Task: estimate the r²SCAN result for Ni1 Rh2 Y4 (R-3m, no. 166).
Answer: Y 4d PDOS at EF (states/eV/Y atom) 0.46, Ni 3d PDOS at EF (states/eV/Ni atom) 0.19 and Rh 4d PDOS at EF (states/eV/Rh atom) 0.18

Q: What does r2SCAN+rVV10 give for Rb2TlInCl6 (P21/c)?
A: The elastic stiffness C44 is 7.0 GPa, the elastic stiffness C55 is 5.1 GPa, the elastic stiffness C66 is 10.4 GPa, the elastic stiffness C15 is -0.1 GPa, the elastic stiffness C25 is 0.7 GPa and the elastic stiffness C35 is -5.5 GPa.

Q: What does r²SCAN give for YAg4 (I4/m)?
A: The elastic stiffness C11 is 120 GPa, the elastic stiffness C12 is 74.1 GPa, the elastic stiffness C13 is 80.8 GPa, the elastic stiffness C33 is 103 GPa, the elastic stiffness C44 is 42.1 GPa and the elastic stiffness C66 is 36.4 GPa.

Task: estimate the r²SCAN result for Co3 Ni1 Ti2 (R-3m, no. 166).
Answer: TC 928 K, magnetic transition temperature (MFA) 1360 K, Curie-Weiss temperature θCW 1360 K and magnon bandwidth 1160 meV

Task: estimate the r2SCAN shifted to the HSE06 gap result for Li5PtO4 (P-1).
Answer: direct absorption onset at α = 10 μm⁻¹ 1.69 eV and ideal solar cell efficiency for a 0.5 μm thick absorber with direct absorption only 28.8 %

Q: What does r2SCAN+U give for Ba2 Mn1 Mo1 O6 (R-3m, no. 166)?
A: The density-of-states mass of conduction electrons is 1.7 m_e, the effective density of states in the conduction band at 300 K is 5.8e+19 cm⁻³, the spacing of the two lowest conduction bands in the spin channel of the CBM is 0.05 eV, the effective mass (holes) is 4.5 m_e, the valence-band density-of-states effective mass is 5.6 m_e and the VB effective density of states at 300 K is 3.3e+20 cm⁻³.

Q: What does r²SCAN give for Co3 Mn1 (P4/mmm, no. 123)?
A: The resistivity × MFP, worst axis is 11.7 ×10⁻¹⁶ Ω m² and the degree of spin polarization of the current is 72 %.

Q: What does r²SCAN give for P1 Ta1 V1 (Pnma, no. 62)?
A: The modulus of rigidity is 127 GPa, the E-modulus is 323 GPa, the Poisson ratio (ν) is 0.28, the volumetric mass density is 10.6 g/cm^3, the hydrostatic bulk modulus is 241 GPa and the universal elastic anisotropy (AU) is 0.40.

Q: What does r²SCAN give for Ir1 Sc2 Y1 (Cmcm, no. 63)?
A: The average Y Bader charge is 1.22 e, the average Sc Bader charge is 0.98 e and the average Ir Bader charge is -3.18 e.

Task: estimate the r2SCAN with spin–orbit coupling result for SbPS4 (C2221).
Answer: valence-band spin splitting 17 meV, valence-band spin-splitting coefficient α 0.19 eV Å, energy separation of the spin-split conduction bands 110 meV and conduction-band spin-splitting coefficient α 0.73 eV Å

Q: What does r²SCAN give for TiAu6Al (C2/m)?
A: The Ti 3d PDOS at EF (states/eV/Ti atom) is 1.21, the Au 5d PDOS at EF (states/eV/Au atom) is 0.067 and the Al 3p PDOS at EF (states/eV/Al atom) is 0.23.

Task: estimate the r²SCAN result for Ba6 Pt2 Se1 (R3, no. 146).
Answer: Ba 5p orbital occupancy per atom 6.0, occupied Ba 5p band center relative to the Fermi level -14.38 eV, Pt 5d orbital occupancy per atom 9.5, occupied Pt 5d band center relative to the Fermi level -2.91 eV, Se 4p orbital occupancy per atom 5.5 and occupied Se 4p band center relative to the Fermi level -3.39 eV

Q: What does r²SCAN give for Al3 Ge2 Hf3 Pd1 (P-62m, no. 189)?
A: The Hf 5d PDOS at EF (states/eV/Hf atom) is 1.02, the Pd 4d PDOS at EF (states/eV/Pd atom) is 0.16, the Al 3p PDOS at EF (states/eV/Al atom) is 0.13, the Ge 4s PDOS at EF (states/eV/Ge atom) is 0.007 and the Ge 4p PDOS at EF (states/eV/Ge atom) is 0.078.

Task: estimate the r²SCAN result for Ag1 O2 Pd1 (Pmmm, no. 47).
Answer: ħω_p (intraband, unscreened) 3.18 eV, minimum unscreened plasma energy over polarizations 1.79 eV, lowest plasmon energy ħω_pl 2.03 eV, onset of interband transitions 0.73 eV, width of the transparent window on the high-energy side of the plasmon 0.61 eV and fraction of incident sunlight absorbed by an opaque specimen 64 %

Q: What does r2SCAN with spin–orbit coupling give for Ac1 K1 O4 Ti1 (P4/nmm, no. 129)?
A: The valence-band spin splitting is 0.00 meV, the valence-band spin-splitting coefficient α is 0.00 eV Å, the energy separation of the spin-split conduction bands is 0.00 meV and the conduction-band spin-splitting coefficient α is 0.00 eV Å.

Q: What does r²SCAN give for Ca2 Si5 Sr2 Zn3 (P-6m2, no. 187)?
A: The Vzz(Sr) is -1.11 ×10²¹ V/m², the asymmetry parameter of the electric field gradient at Sr is 0.00, the magnitude of CQ(Sr) is 8.15 MHz, the highest-frequency Sr NQR line is 1.36 MHz, the Vzz(Ca) is -0.19 ×10²¹ V/m² and the asymmetry parameter of the electric field gradient at Ca is 0.00.

Q: What does r²SCAN give for Al1 Pd5 Si1 (P4/mmm, no. 123)?
A: The real permittivity ε′ at 633 nm is -1.9 and the imaginary part of the dielectric constant at a wavelength of 633 nm is 29.

Q: What does r²SCAN give for Ge2 Ni1 Y2 (C2/m, no. 12)?
A: The magnetic transition temperature (MFA) is 245 K and the Curie-Weiss temperature θCW is 243 K.

Task: estimate the r2SCAN+rVV10 result for Bi4 S7 Sn1 (P-3m1, no. 164).
Answer: me* 0.27 m_e

Q: What does r²SCAN give for Au1 Sb1 Y1 (P63/mmc, no. 194)?
A: The volume per atom is 25 A^3/atom.

Q: What does r²SCAN give for B2 Be1 Rh5 Sc2 (P4/mbm, no. 127)?
A: The Vzz(Sc) is -2.55 ×10²¹ V/m², the asymmetry parameter of the electric field gradient at Sc is 0.87, the magnitude of CQ(Sc) is 13.6 MHz, the highest-frequency Sc NQR line is 2.67 MHz, the Vzz(Be) is 0.15 ×10²¹ V/m² and the asymmetry parameter of the electric field gradient at Be is 0.00.

Task: estimate the r²SCAN result for Ca5 P6 Pd6 (Pmma, no. 51).
Answer: Pd 4d orbital occupancy per atom 9.3, occupied Pd 4d band center relative to the Fermi level -3.47 eV, P 3p orbital occupancy per atom 4.1 and occupied P 3p band center relative to the Fermi level -3.50 eV

Task: estimate the r²SCAN result for Ge2 Mg1 Pt2 Y1 (P-3m1, no. 164).
Answer: ħω_p (intraband, unscreened) 5.46 eV, minimum unscreened plasma energy over polarizations 4.11 eV, lowest plasmon energy ħω_pl 16.49 eV, −ε1/ε2 at 633 nm 0.27, fraction of incident sunlight absorbed by an opaque specimen 43 % and visible transmittance T_vis at a film thickness of 10 nm 43 %

Q: What does r²SCAN give for Cr3 Ir2 Rh3 (Immm, no. 71)?
A: The unscreened plasma frequency is 4.65 eV, the root mean square (RMS) electron velocity on the Fermi surface is 3.75 ×10⁵ m/s, the ρ·λ is 9.48 ×10⁻¹⁶ Ω m², the minimum unscreened plasma frequency is 3.75 eV, the ħω_p (max) is 5.10 eV and the product of resistivity and electron mean free path along the most favourable axis is 8.00 ×10⁻¹⁶ Ω m².